Task: estimate the r²SCAN on HSE06 geometries result for C_O-Si_Zr in monoclinic ZrO2 [P21/c] (charge +1, spin 1/2, on the O site with 4 Zr at a mean 2.21 Å, about C1 symmetry, nucleus: O with 3 Zr at 2.06 to 2.18 Å, 2.86 Å from the atom with the most spin) (remark: this charge is never the stable one).
Answer: quadrupole coupling eQVzz/h of ¹⁷O 0.93 MHz and net spin on the atom (in its Voronoi cell) 0.011 electrons

Task: estimate the r²SCAN on HSE06 geometries result for Pt_i in sapphire (Al2O3) (charge -1, spin 1/2, about C1 symmetry, nucleus: O with 3 Al at 1.78 to 1.89 Å and 1 Pt at 2.24 Å, 2.24 Å from the atom with the most spin) (remark: this charge is never the stable one).
Answer: quadrupole coupling eQVzz/h of ¹⁷O -1.45 MHz and net spin on the atom (in its Voronoi cell) 0.109 electrons

Task: estimate the r²SCAN on HSE06 geometries result for N_O-Ga_i in monoclinic Ga2O3 (charge +1, spin 1/2, on the O site with 3 Ga at a mean 1.87 Å, about Cs symmetry, nucleus: O with 3 Ga at 1.83 to 1.85 Å, 1.85 Å from the atom with the most spin) (remark: this charge is never the stable one).
Answer: quadrupole coupling eQVzz/h of ¹⁷O 5.65 MHz and net spin on the atom (in its Voronoi cell) 0.062 electrons

Q: What does r²SCAN on HSE06 geometries give for C_O-Cu_i in quartz (SiO2) [P3221] (charge +2, spin 1/2, about C1 symmetry, nucleus: O with 2 Si at 1.68 to 1.69 Å and 1 Cu at 1.86 Å, 2.54 Å from the atom with the most spin) (remark: may be spin-contaminated)?
A: The quadrupole coupling eQVzz/h of ¹⁷O is 5.79 MHz and the net spin on the atom (in its Voronoi cell) is -0.009 electrons.